{"compound": "orthorhombic Mo13Nb3", "space_group": "Amm2, orthorhombic", "method": "r²SCAN+rVV10", "density of states within about 0.4 eV of the Fermi level [states/eV per atom]": 0.513}
{"compound": "trigonal VSiC2", "space_group": "P3m1, trigonal", "system": "neutral C vacancy (Vac_C) (site 4 of 6), 48-atom simulation cell", "method": "r²SCAN-L", "density of states within about 0.4 eV of the Fermi level [states/eV per atom]": 0.425}
{"compound": "Ta2Mo2S7Te", "space_group": "P3m1", "method": "SCAN+rVV10", "density of states within about 0.4 eV of the Fermi level [states/eV per atom]": 0.385}
{"compound": "La2ScZn3Ga4", "space_group": "C222", "method": "vdW-DF3-opt2", "density of states within about 0.4 eV of the Fermi level [states/eV per atom]": 0.469}
{"compound": "Y2Ir3Zn", "space_group": "R-3m", "system": "Rh substituting for Ir, 1 in 12", "method": "TM", "density of states within about 0.4 eV of the Fermi level [states/eV per atom]": 0.718}
{"compound": "WMo3", "space_group": "P2/m", "method": "r²SCAN+SOC", "density of states within about 0.4 eV of the Fermi level [states/eV per atom]": 0.564}
{"compound": "monoclinic NiSr2Ge2", "space_group": "C2/m, monoclinic", "method": "r²SCAN+rVV10", "density of states within about 0.4 eV of the Fermi level [states/eV per atom]": 0.576}
{"compound": "HfPo", "space_group": "P63/mmc", "method": "EV93", "density of states within about 0.4 eV of the Fermi level [states/eV per atom]": 0.441}
{"compound": "trigonal InBP2", "space_group": "P3m1, trigonal", "system": "Cd substitutional on In (Cd_In) (site 1 of 2), substituted fraction x = 1/8", "method": "HSE", "density of states within about 0.4 eV of the Fermi level [states/eV per atom]": 0.088}
{"compound": "Y2IrSi2", "space_group": "C2/m", "system": "Mn substituting for Ir, 1 in 6", "method": "GGA-PBEsol", "density of states within about 0.4 eV of the Fermi level [states/eV per atom]": 0.612}
{"compound": "tetragonal Mn2ZrHf3", "space_group": "P4/mmm, tetragonal", "system": "neutral Hf vacancy (V_Hf) (14-fold site), 24-atom simulation cell", "method": "GGA-PBEsol", "density of states within about 0.4 eV of the Fermi level [states/eV per atom]": 1.323, "spin polarisation near the Fermi level [%]": -33.19, "net spin moment of the cell [μB]": 7.436, "largest spin moment on one atom [μB]": 1.081}
{"compound": "trigonal AlMn8Ti3", "space_group": "P3m1, trigonal", "system": "vanadium substitutional on Ti (next to 3 Al, 12 Mn and 1 Ti), substituted fraction x = 1/9", "method": "r²SCAN", "density of states within about 0.4 eV of the Fermi level [states/eV per atom]": 1.069}
{"compound": "Zr8Ir5RhCo2", "space_group": "Cm", "method": "GGA-PBEsol", "density of states within about 0.4 eV of the Fermi level [states/eV per atom]": 0.666, "highest zone-centre vibration of the computed cell [cm⁻¹]": 234.1, "energy of mixing from Zr4Rh3Co and Zr4Ir3Co in the Pm structure [meV/atom]": -6.504}
{"compound": "Zr2Ag3PdSn2", "space_group": "Pn-3m", "method": "SCAN", "density of states within about 0.4 eV of the Fermi level [states/eV per atom]": 0.431}
{"compound": "tetragonal ZnCs2F5", "space_group": "P4/mmm, tetragonal", "method": "r²SCAN", "remark": "doubtful: the average over energy may be far from the value at the Fermi level itself, and can even change the other way", "density of states within about 0.4 eV of the Fermi level [states/eV per atom]": 0.509}
{"compound": "orthorhombic Al2Th2C3", "space_group": "Pnnm, orthorhombic", "system": "La substitutional on Th (La_Th), substituted fraction x = 1/8", "method": "AM05", "density of states within about 0.4 eV of the Fermi level [states/eV per atom]": 0.247}
{"compound": "TiPt7", "space_group": "C2/m", "method": "DFT-LDA", "density of states within about 0.4 eV of the Fermi level [states/eV per atom]": 0.847}
{"compound": "orthorhombic Ga3NiPt4Y2", "space_group": "C222, orthorhombic", "method": "SG4", "density of states within about 0.4 eV of the Fermi level [states/eV per atom]": 0.555}
{"compound": "Fe4Pd2Pt3", "space_group": "Fmm2", "method": "GGA-PBEsol", "density of states within about 0.4 eV of the Fermi level [states/eV per atom]": 0.992, "spin polarisation near the Fermi level [%]": -44.32, "largest spin moment on one atom [μB]": 2.917}
{"compound": "La8Ir3", "space_group": "R-3", "method": "r²SCAN", "density of states within about 0.4 eV of the Fermi level [states/eV per atom]": 1.021}
{"compound": "orthorhombic Zn4PtBa", "space_group": "Pmma, orthorhombic", "system": "neutral Ba vacancy (V_Ba), 24-atom simulation cell", "method": "r²SCAN", "density of states within about 0.4 eV of the Fermi level [states/eV per atom]": 0.449}
{"compound": "monoclinic VTa4Ge3", "space_group": "C2/c, monoclinic", "system": "neutral Ge vacancy (Vac_Ge) (next to 2 Ge and 8 Ta), 32-atom simulation cell", "method": "GGA-PBEsol", "density of states within about 0.4 eV of the Fermi level [states/eV per atom]": 0.584}
{"compound": "cubic Al12W", "space_group": "Im-3, cubic", "system": "Be substitutional on Al (Be_Al), doped with 2.08% beryllium", "method": "GGA-PBEsol", "remark": "doubtful", "density of states within about 0.4 eV of the Fermi level [states/eV per atom]": 0.349}
{"compound": "Ta3Ru3GeSi2", "space_group": "P-62m", "method": "r²SCAN", "density of states within about 0.4 eV of the Fermi level [states/eV per atom]": 0.555}